Calculated properties

r2SCAN meta-GGA predicts that Sc$_2$MnAl$_3$ (P6$_3$/mmc, hexagonal) has an absorption of a small sphere in water (400 to 700 nm) of 17 μm²/μm³ and an absorption of a small sphere in water (700 to 1350 nm) of 5.1 μm²/μm³.